{"compound": "Fe2Si", "space_group": "P-3m1", "system": "+1% biaxial strain parallel to (0001), zero out-of-plane strain", "method": "WC", "electronic DOS in a window of about ±0.2 eV centered on the Fermi energy [states/eV per atom]": 0.575, "electron spin polarization in an energy window around E_F [%]": 54.76, "maximum site-projected spin moment [Bohr magnetons]": 2.533}
{"compound": "Ti3VO6", "space_group": "R3", "method": "r2SCAN", "electronic DOS in a window of about ±0.4 eV centered on the Fermi energy [states/eV per atom]": 0.379, "electron spin polarization in an energy window around E_F [%]": -56.02, "maximum phonon frequency at Γ (simulation cell) [cm-1]": 552.4, "maximum site-projected spin moment [Bohr magnetons]": 1.925, "ΔH_mix relative to V2O3 (R-3c) and Ti2O3 (R-3c) [meV/atom]": -42.44}